Calculations on a nearest-neighbor Si$_{Zr}$–Y$_{Zr}$ pair in monoclinic zirconium dioxide (space group P2$_{1}$/c) (charge 0, spin 1/2, about C1 symmetry, nucleus: Zr with 7 O at 2.05 to 2.27 Å, 2.27 Å from the atom with the most spin) with r2SCAN on HSE06 geometries (remark: a lower, rearranged state exists; the isotropic part lacks core polarization; in a test radical the isotropic part was over 25% off the all-electron value) yield a Zr-91 spin-dipolar hyperfine constant A$_{dip}$ (A∥ = A$_{iso}$ + 2A_dip) of 0.42 MHz.
Calculations on Si on Hf's site next to interstitial H in HfZrO4 (space group Pc) (polar orthorhombic phase, Hf and Zr in alternate (001) planes, charge 0, spin 1/2, about C1 symmetry, nucleus: Zr with 7 O at 2.09 to 2.31 Å, 3.3 Å from the atom with the most spin) with PBEsol on HSE06 geometries (remark: this charge is never the stable one; the isotropic part lacks core polarization) yield a Zr-91 spin-dipolar hyperfine constant A$_{dip}$ (A∥ = A$_{iso}$ + 2A_dip) of -0.94 MHz.